{"formula": "amorphous mixed oxide of indium, gallium and zinc in the atomic proportions 2:1:1", "case": "O atom (bonded to 1 In, 1 Ga and 1 Zn at 1.94 to 2.06 Å), pristine, quenched model 1", "xc": "HSE06 on r2SCAN geometries", "remark": "such values missed their lab check; a learned potential made the glass", "quadrupole coupling C_Q of ¹⁷O [MHz]": 4.78}
{"formula": "unmodified ruthenium (0001)", "case": "ordered monolayer of the sulfonic acid C12H26O3S (R-SO3H → RSO3* + ½ H2, R = dodecyl), coverage 3.17 molecules nm⁻², 1 per surface cell", "xc": "BEEF-vdW on rev-vdW-DF2 geometries", "remark": "this kind of calculation missed its lab check; such changes were mostly too negative", "change in work function on coating [eV]": -2.29}
{"formula": "LuNiAl4", "sg": "#63", "case": "r2SCAN-optimized geometry with lattice parameters a < c < b", "xc": "PBEsol + Boltzmann transport with a constant mean free path", "remark": "not checked against measurements", "transverse orbital magnetoresistance Δρ/ρ (averaged over three axes, with field times mean free path at 100 T nm) [%]": 2.7, "transverse orbital magnetoresistance Δρ/ρ (averaged over three axes, with field times mean free path at 1000 T nm) [%]": 55, "longitudinal orbital magnetoresistance Δρ/ρ (averaged over three axes, with field times mean free path at 100 T nm) [%]": 1.8, "longitudinal orbital magnetoresistance Δρ/ρ (averaged over three axes, with field times mean free path at 1000 T nm) [%]": 28}
{"formula": "AlN", "case": "vacancy–H defect pair (Va(Al)–H(i)), charge 0, spin 1, about Cs symmetry, nucleus: Al with 4 N at 1.83 to 1.92 Å, 3.15 Å from the atom with the most spin, mean of 2 alike", "xc": "HSE", "quadrupole coupling eQVzz/h of ²⁷Al [MHz]": -6.16, "field-gradient asymmetry η": 0.47, "net spin on the atom (in its Voronoi cell) [electrons]": -0.003, "net s spin on the atom (in its PAW sphere) [electrons]": -0.001, "net p spin on the atom (in its PAW sphere) [electrons]": -0.001, "net d spin on the atom (in its PAW sphere) [electrons]": 0.001}
{"formula": "Si(111), with one H on each top Si atom", "case": "ordered monolayer of the alkyne C6H10 (Si-H* + R-C≡CH → Si-CH=CHR*, R = butyl), 3.13 molecules per nm², 2 per cell", "xc": "optB88-vdW on rev-vdW-DF2 geometries", "remark": "this kind of calculation missed its lab check; such changes were mostly too negative", "change in work function on coating (the step in the vacuum level, with no band bending) [eV]": -0.82}
{"formula": "amorphous Al2O3 film surface with an areal OH density of 7.2/nm²", "case": "Mo(CO)6 adsorbed on a full inhibitor layer of methanethiol (bound by MeSH + OH* → CH3S* + H2O; 4.5 per nm²), A = 1.11 nm², P = 10 Pa", "xc": "transition-state theory on rev-vdW-DF2//r2SCAN+rVV10", "remark": "not checked against measurements; one patch of a glass that a learned potential made; the slab has a lower form; with estimated vibrations", "log10 of the equilibrium fractional coverage by the intact molecule, ignoring reactions (250 °C)": -8.1}
{"formula": "monolayer of MoS2", "case": "one impact of a neutral 15 eV Ar atom, incident along the normal, on a line that passes 1.44 Å from S at the top and 1.89 Å from S at the top, slab at 0 K", "xc": "RPBE molecular dynamics", "remark": "not checked against measurements; one trajectory, not a mean", "number of the slab's bonds left broken": 0.00}
{"formula": "InGaZnO4 in a low-density amorphous state at 5.53 g/cm³", "case": "O atom (bonded to 1 In and 2 Zn; 3.31 Å from the defect) at an O vacancy (charge +2; the missing O was bonded to 2 Ga and 2 Zn; nearest metals Zn at 2.1 Å, Ga at 2.3 Å, Ga at 2.4 Å, Zn at 2.4 Å and Ga at 2.9 Å)", "xc": "r²SCAN", "remark": "such values missed their lab check; a learned potential made the glass", "quadrupole coupling C_Q of ¹⁷O [MHz]": 5.33, "field-gradient asymmetry η": 0.65}